DFT results

rev-vdW-DF2 run on adsorbed SiH2I2 on the Ni-terminated δ-phase Ni2Si(100) slab (lattice parameters b < a < c) with a preadsorbed Si coverage of 13.4 nm⁻², 1.05 nm² surface supercell finished: longest I-Si bond length within the adsorbate = 2.47 Å, Si-H bond length within the adsorbate = 1.49 Å